Calculated properties

[r2SCAN] tantalum solute at the Σ5 (210)[001] coincidence-site-lattice symmetric tilt boundary in bcc tungsten, substituting on the most open W site, one solute atom per 0.90 nm² (remark: this method missed its lab check): segregation energy relative to a substitutional site in bulk W (negative = favorable segregation) = -0.34 eV